an unsupported 8-cation-layer ZrO₂ (110) slab cleaved from the monoclinic P21/c phase (39 Å² surface cell, 2 × (one O swapped for 2 F) on each of the top and bottom faces) was studied in r²SCAN+rVV10 (remark: not checked against measurements), where its average bond length d_avg of F at the surface (cation coordination number 1) equals 1.89 Å, its mean q_Bader of surface F bound to 1 cation equals -0.66 e, its average bond length d_avg of surface F coordinated to 2 metal atoms equals 2.15 Å, its mean QTAIM charge of surface F with 2 nearest-neighbour cations equals -0.77 e, its average bond length d_avg of surface F coordinated to 3 metal atoms equals 2.25 Å and its mean QTAIM charge of surface F with 3 nearest-neighbour cations equals -0.78 e.
an isolated slab with 5 metal-atom layers built from bulk non-polar Pbcn HfO₂ in the (111) orientation ((a, b, c) = (4.9, 5.7, 5.2) Å for indexing, 2:1 F-for-O exchange on both faces, 2 O replaced per face per 48 Å² cell) was studied in r²SCAN+rVV10 (remark: not checked against measurements), where its average bond length d_avg of F at the surface (cation coordination number 1) equals 1.90 Å, its mean q_Bader of surface F bound to 1 cation equals -0.68 e, its average bond length d_avg of surface F coordinated to 2 metal atoms equals 2.10 Å, its mean QTAIM charge of surface F with 2 nearest-neighbour cations equals -0.75 e, its average bond length d_avg of surface O coordinated to 2 metal atoms equals 1.96 Å and its mean QTAIM charge of surface O with 2 nearest-neighbour cations equals -1.24 e.
a Pca2_1 Hf₀.₅Zr₀.₅O₂ (011) slab in vacuum (8 cation layers) (polar axis along c, alternating Hf/Zr layers, 1 F⁻ added to the positive face and 1 F substituted for O on the negative face per 1×2 cell (75 Å²)) was studied in r²SCAN+rVV10 (remark: not checked against measurements), where its mean bond length of F bound to 1 cation (at the polarization's positive face) equals 1.91 Å, its mean Bader charge of F bound to 1 cation (at the polarization's positive face) equals -0.70 e, its avg. O bond length (O CN = 2, positive polar face) equals 2.00 Å, its average net atomic charge (Bader) of oxygen with 2 cation neighbors at the polarization's positive face equals -1.25 e, its avg. O bond length (O CN = 3, positive polar face) equals 2.13 Å and its average net atomic charge (Bader) of oxygen with 3 cation neighbors at the polarization's positive face equals -1.31 e.